With DFT-PBEsol, we obtain for the point defect N_i[0] in MoCo3Si4 [No. 146] (vs. pure elements, 32 atoms/cell) an E_form of 1.1 eV.

With MACE-MPA-0 (machine-learned potential), we obtain for the point defect O_i[0] in potassium tantalum oxide (KTaO3) [No. 221] (vs. pure elements, 40 atoms/cell) an E_form of 2.0 eV.

With r2SCAN+D3(BJ)-ATM, we obtain for the point defect Cl_N[0] in Sr2N2Cl [No. 15] (vs. pure elements, 30 atoms/cell) an E_form of 0.6 eV.

Calculations on a neutral Nb-on-Ta antisite (site 2 of 2) in TaNb2P3 [Cm] (48-atom cell, from the pure elements) with vdW-DF-C09 (remark: doubtful: it includes the strain energy of another functional's geometry) yield an E_form of -0.2 eV.

With optB88-vdW, we obtain for the point defect H_i[0] in TaNb2 [No. 65] (24-atom supercell, Ta-rich conditions) (remark: doubtful: it includes the strain energy of another functional's geometry) an E_form of -0.3 eV.

With rVV10, we obtain for the point defect Bi_Ag[0] (site 2 of 2) in LiAg2BiCl6 [No. 146] (vs. pure elements, 30 atoms/cell) (remark: doubtful: it includes the strain energy of another functional's geometry) an E_form of 0.7 eV.

Calculations on the point defect V_Pt[0] (next to 8 Pt and 4 Y) in YHfPt6 [No. 123] (vs. pure elements, 32 atoms/cell) with PET-OMat-S (machine-learned potential) yield an E_form of 1.7 eV.

Calculations on a neutral Pd-on-Si antisite in SrMgPdSi2 [I-4m2] (25-atom cell, from the pure elements) with DFT-r2SCAN yield an E_form of 0.1 eV.

Calculations on the point defect V_Se[0] (next to 3 Hf) in a sheet of Hf2TaSe6 (vs. pure elements, 27 atoms/cell) with PET-MAD-S 1.6 (machine-learned potential) yield an E_form of 3.2 eV.

With DFT-r2SCAN, we obtain for the point defect Ge_Co[0] (next to 8 Co, 2 Ge and 3 Si) in Co4SiGe [No. 26] (vs. pure elements, 24 atoms/cell) an E_form of 1.7 eV.

Calculations on the point defect W_Mo[0] (site 2 of 5) in WMo11 [No. 71] (24-atom supercell, Mo-rich conditions) with DFT-PBEsol yield an E_form of 0.1 eV.

Calculations on the point defect V_Zn[0] in Ba2Ag3ZnAl4 [No. 115] (vs. pure elements, 40 atoms/cell) with MS-PBEl (remark: doubtful: it includes the strain energy of another functional's geometry) yield an E_form of 1.1 eV.